| crystal | space group | case | functional | remark | result |
|---|---|---|---|---|---|
| free-standing (010) slab of polar orthorhombic (Pca21) ZrO<sub>2</sub> with 4 cation layers | - | polar c direction, relaxed lateral lattice parameters, as-cut area basis, both faces bare | r2SCAN+rVV10 | not checked against measurements | ECoN in cation layer 1 from the surface (mean of both sides) 5.4; ECoN in cation layer 2 from the surface (mean of both sides) 6.8 |
| cubic nickel monoaluminide | Pm-3m | P trapped at a vacancy of Ni | r2SCAN+rVV10 on rescaled r2SCAN geometries | not checked against measurements | base-10 logarithm of the number of vacancies per host atom needed to bind half of the phosphorus atoms at 100 °C -43.9; base-10 logarithm of the number of vacancies per host atom needed to bind half of the phosphorus atoms at 400 °C -24.2; base-10 logarithm of the number of vacancies per host atom needed to bind half of the phosphorus atoms at 800 °C -15.0 |